A Ga atom (bonded to 4 O; 2.89 Å from the defect) at an O vacancy (charge 0; the missing O was bonded to 2 Ga and 1 Zn; nearest metals In at 2.1 Å, Zn at 2.1 Å, Ga at 2.2 Å, Ga at 2.9 Å and In at 3.2 Å) in amorphous InGaZnO4 (a-InGaZnO4) was studied in HSE06 on r2SCAN geometries (remark: such values missed their lab check; a learned potential made the glass), where its ⁷¹Ga QCC (C_Q) equals 18.4 MHz.